## an O vacancy near the interface of amorphous Al2O3 on monolayer MoS2, 2.1 Å into the amorphous Al2O3 from interface 1, at a site bonded to 3 Al
HISS results
remark: one site in one model; one charge is only metastable; a nearby site is lower; a lower state of another sort isn't counted; includes a wider rearrangement of the stack; not converged with the cell's size; an unsure charge correction; a lower structure may be missing; the same calculation in HSE06 missed its lab check
trap energy above the valence band of 1L MoS2, +2/+1 transition: 3.37 eV
trap energy above the valence band of 1L MoS2, +2/0 transition: 2.64 eV

## an O vacancy near the interface of amorphous HfO2 on monolayer MoS2, 6.1 Å into the amorphous HfO2 from interface 2, at a site bonded to 3 Hf
HISS results
remark: one site in one model; one charge is only metastable; the same calculation in HSE06 missed its lab check
trap energy above the valence band of 1L MoS2, +1/0 transition: 3.32 eV

## onefold-coordinated O atom bonded to a single Si near the interface of amorphous SiO2 on monolayer MoS2, 0.5 Å into the amorphous SiO2 from interface 1
TASK results
remark: one site in one model; includes a wider rearrangement of the stack; the same calculation in HSE06 missed its lab check
trap energy above the valence band of 1L MoS2, +1/-1 transition: 0.46 eV